With PBEsol+DMFT, we obtain for Si$_6$TaV$_2$ in C222 a maximum PM-phase persistent d-shell moment of 0.182 Bohr magnetons, a largest equal-time local magnetic moment of any d shell of 1.839 Bohr magnetons and a ratio of the quasiparticle effective mass to the band mass of 1.162. Calculations on AgNi$_2$V in P4/mmm with PBEsol+DMFT yield a maximum PM-phase persistent d-shell moment of 0.449 Bohr magnetons, a largest equal-time local magnetic moment of any d shell of 1.954 Bohr magnetons and a ratio of the quasiparticle effective mass to the band mass of 1.470. Calculations on ilmenite-type manganese metagermanate with PBEsol+DMFT yield a maximum PM-phase persistent d-shell moment of 4.847 Bohr magnetons and a largest equal-time local magnetic moment of any d shell of 4.862 Bohr magnetons. Calculations on nickel metaphosphate in C2/m with PBEsol+DMFT yield a maximum PM-phase persistent d-shell moment of 1.861 Bohr magnetons and a largest equal-time local magnetic moment of any d shell of 1.899 Bohr magnetons. Calculations on As$_2$HfPdSr in I-4m2 with PBEsol+DMFT yield a maximum PM-phase persistent d-shell moment of 0.021 Bohr magnetons and a largest equal-time local magnetic moment of any d shell of 0.730 Bohr magnetons. Calculations on CaMgTi4O8 in Amm2 with PBEsol+DMFT yield a maximum PM-phase persistent d-shell moment of 0.274 Bohr magnetons, a largest equal-time local magnetic moment of any d shell of 1.362 Bohr magnetons and a ratio of the quasiparticle effective mass to the band mass of 1.469. With PBEsol+DMFT, we obtain for SiV$_5$ in Cmmm (at 4.5 gigapascals) a maximum PM-phase persistent d-shell moment of 0.342 Bohr magnetons, a largest equal-time local magnetic moment of any d shell of 1.887 Bohr magnetons and a ratio of the quasiparticle effective mass to the band mass of 1.290. With PBEsol+DMFT, we obtain for Ba$_2$CuNTi in P4/mmm a maximum PM-phase persistent d-shell moment of 1.059 Bohr magnetons, a largest equal-time local magnetic moment of any d shell of 1.738 Bohr magnetons and a ratio of the quasiparticle effective mass to the band mass of 2.118.